Within GGA-PBEsol, Hf₂ZrGeO₈ (space group P4̄m2) is found to have an E_f of -3.01 eV per atom.

Within LDA, TiSiO₄ (space group Pmma) (remark: doubtful: it includes the strain energy of another functional's geometry) is found to have an E_f of -3.15 eV per atom.

Within GGA-PBE, Pd₃Ag₃Sn₂ (space group Pmm2) is found to have an E_f of -0.16 eV per atom.

Within r²SCAN, TaSi₂CGe₂ (space group Cm) is found to have an E_f of 0.31 eV per atom.

Within rev-vdW-DF2, GeSi₈C₃ (space group Cm) is found to have an E_f of 0.37 eV per atom.

SnHg₃Hf₄O₁₂ (space group Im3̄) was studied in r²SCAN (remark: doubtful: it includes the strain energy of another functional's geometry), where its E_f equals -2.51 eV per atom.

Within GGA-PBE, La₁₁Ni₄Hg₉ (space group Cmmm) is found to have an E_f of -0.48 eV per atom.

InBAsBi (space group R3m) was studied in GGA-PBE, where its E_f equals 0.31 eV per atom.

Within PBE+U, KSi3VO9 (space group P-6c2) is found to have an E_f of -2.91 eV per atom.

G-phase Hf₆Co₁₆Si₇ was studied in GGA-PBE, where its E_f equals -0.69 eV per atom.

cubic spinel Ge₃N₄ was studied in LDA, where its E_f equals -0.31 eV per atom. Experiment gives Ge3N4 (phase not stated) a formation enthalpy of -65.3 kJ/mol (298 K).

Sr₂IrO₂S₂ (space group I4/mmm) was studied in r²SCAN (remark: doubtful: it includes the strain energy of another functional's geometry), where its E_f equals -1.76 eV per atom.

Within PBE+U, huntite-type DyFe₃B₄O₁₂ (space group R32) is found to have an E_f of -2.59 eV per atom.

Within SevenNet-0 (machine-learned potential), IrNiSi2 (space group Pmn21) (remark: doubtful: it relaxed to a cell whose proportions differ from the given one's by over 8%) is found to have an E_f of -0.64 eV per atom.

Within GGA-PBEsol, BaIn₂Al₂ (space group Imm2) is found to have an E_f of -0.30 eV per atom.

W2HfVS8 (space group Pmm2) was studied in PBE+D3(BJ), where its E_f equals -1.01 eV per atom.

In₂Ga₃NAs₄ (space group R3m) was studied in GGA-PBE, where its E_f equals -0.18 eV per atom.

CoNi₂Al₃ (space group P2/m) was studied in LDA (remark: doubtful: it includes the strain energy of another functional's geometry), where its E_f equals -0.65 eV per atom.

ordered Hf₀.₅Ti₀.₅N (space group Cm) was studied in TPSS (remark: doubtful: it includes the strain energy of another functional's geometry), where its E_f equals -1.82 eV per atom.

Sr₂BiNbO₆ (space group P4/mmm) was studied in GGA-PBE, where its E_f equals -2.28 eV per atom.

Within LAK, VPtTe₄ (space group P2/m) (remark: doubtful: it includes the strain energy of another functional's geometry) is found to have an E_f of -0.28 eV per atom.

MnFeCo₃Ni₃ (space group P4mm) was studied in PET-OMat-S (machine-learned potential), where its E_f equals -0.03 eV per atom.

ordered W₀.₅Mo₀.₅Pt (space group Pmm2) was studied in PBEsol+SOC (remark: doubtful: it includes the strain energy of another functional's geometry), where its E_f equals -0.30 eV per atom.

Within rSCAN, IrPdGe₂ (space group Pmc2₁) is found to have an E_f of -0.42 eV per atom.

Within LAK, Mg₂Co₃Pt₃C₂ (space group P4̄m2) (remark: doubtful: it includes the strain energy of another functional's geometry) is found to have an E_f of -0.06 eV per atom.

Within GGA-PBE, ordered Mg₀.₄Cd₀.₆O (space group R3m) is found to have an E_f of -1.61 eV per atom.

InAl₂As₃ (space group I4̄m2) was studied in PET-MAD-S 1.6+D3(BJ) (machine-learned potential), where its E_f equals -0.51 eV per atom.

Within r²SCAN, ordered In₀.₂₅Ga₀.₇₅Sb (space group R3m) is found to have an E_f of -0.21 eV per atom.

Within GGA-PBE, Ni4GeSi (space group Pmmn) is found to have an E_f of -0.39 eV per atom.

Ta₅As₆ (space group P6₃/mcm) was studied in GGA-PBEsol, where its E_f equals -0.24 eV per atom.

Within GGA-PBEsol, ThCr2Si2-type BaPd2As2 (space group I4/mmm) (started as I4/mmm) is found to have an E_f of -0.79 eV per atom.

Within r²SCAN, cubic perovskite LaAlO₃ is found to have an E_f of -3.69 eV per atom. In experiments on LaAlO3 (perovskite, R-3c), the formation enthalpy is -3.7345 eV/atom (298 K).